DFT results

Compound; Space group; Case; observed; Functional; Result
perovskite LaLuO3; -; (001) in-plane biaxial strain of +2%, no out-of-plane cell relaxation; unstrained LaLuO3 (perovskite, Pnma): optical gap = 5.6 eV; ωB97X; computed smallest valence-to-conduction band gap at the same k-point 11.17 eV
Mg3VO4; P2/c; -3.6% biaxial strain in the (100) plane; -; r²SCAN0; "computed smallest valence-to-conduction band gap at the same k-point 5.191 eV; largest atomic spin magnetic moment 2.589 μB"
SrPdF6; Fm-3m; +3% biaxial strain in the (001) plane; -; r2SCAN; computed smallest valence-to-conduction band gap at the same k-point 2.585 eV
In4AlAs3Sb2; Imm2; -; -; HSE06; "computed smallest valence-to-conduction band gap at the same k-point 0.426 eV; mh* (harmonic average over directions) 0.080 m₀"
CsTlIn2I4; P2/m; -1% uniaxial strain along [010]; -; HSE06; computed smallest valence-to-conduction band gap at the same k-point 2.739 eV
hexagonal NaLuO2; P6_3/mmc; at p = 4 GPa; -; PBEsol; computed smallest valence-to-conduction band gap at the same k-point 3.621 eV
Sc3InO6; R-3; -; -; AM05; computed smallest valence-to-conduction band gap at the same k-point 4.229 eV
rhombohedral InAlN2; R3m; -; Al0.5In0.5N (alloy, wurtzite, P63mc): optical gap = 2.56 eV (film, sputtered on sapphire, degenerate n-type 10^20-10^21 cm-3, Burstein-Moss shifted); HSE06; computed smallest valence-to-conduction band gap at the same k-point 1.939 eV
monoclinic SnPtS2Se2; C2/m; [001] axis strained by +1.6%, remaining dimensions unchanged; -; r²SCAN+rVV10; computed smallest valence-to-conduction band gap at the same k-point 1.125 eV
hexagonal TiSiO4; P6_3mc; -; -; GW (G₀W₀@HSE06); computed smallest valence-to-conduction band gap at the same k-point 7.682 eV
rhombohedral BaGa2B2O7; R32; -; -; DD-RSH-CAM; computed smallest valence-to-conduction band gap at the same k-point 8.494 eV
trigonal HgCd3S2Te2; P3m1; keeping the HgZn3S2Te2 lattice; -; HSE06; computed smallest valence-to-conduction band gap at the same k-point 0.632 eV
rhombohedral Mg2Hg3STe4; R3m; -; -; HSEsol; computed smallest valence-to-conduction band gap at the same k-point 0.234 eV
triclinic OsSi4P4; P1; +3% uniaxial strain parallel to [010]; -; PBEsol; computed smallest valence-to-conduction band gap at the same k-point 1.636 eV
rhombohedral Ge2Bi2STe4; R3m; -; -; rVV10; computed smallest valence-to-conduction band gap at the same k-point 0.663 eV
trigonal LaPbSbO6; P312; at p = 15 GPa; -; LMBJ; computed smallest valence-to-conduction band gap at the same k-point 4.221 eV
trigonal ScGaAlN3; P3m1; (0001) in-plane biaxial strain of +1.5%, no out-of-plane cell relaxation; -; HSE06; computed smallest valence-to-conduction band gap at the same k-point 3.371 eV
monoclinic AlGa3P2Sb2; C2; (100) in-plane biaxial strain of -3%; -; HSE06; computed smallest valence-to-conduction band gap at the same k-point 2.013 eV
monoclinic SiSSe; Cc; -; -; HSE06; computed smallest valence-to-conduction band gap at the same k-point 3.898 eV
trigonal SrGaAs; P3m1; -; -; PBEsol; computed smallest valence-to-conduction band gap at the same k-point 0.713 eV
chalcopyrite-type ZnSnSb2; -; (110) in-plane biaxial strain of -0.75%; unstrained ZnSnSb2 (chalcopyrite, I-42d): band gap = 0.4 eV (298 K); HISS; "computed smallest valence-to-conduction band gap at the same k-point 0.934 eV; E_strain 1.227 meV per atom; average in-plane stress (σxx + σyy)/2 (tensile > 0) -0.846 GPa"
AlB2N3; P63mc; -1.5% biaxial strain in the (0001) plane, other dimensions held; -; DD-RSH-CAM; computed smallest valence-to-conduction band gap at the same k-point 7.346 eV
monoclinic CsRb3Cl8; Cm; -; -; DSH; computed smallest valence-to-conduction band gap at the same k-point 4.976 eV
weberite-type La3TaO7; -; [100] axis strained by +1%, remaining dimensions unchanged; unstrained La3TaO7 (orthorhombic weberite, Cmcm): band gap = 4.6 eV; RS-DDH; computed smallest valence-to-conduction band gap at the same k-point 5.703 eV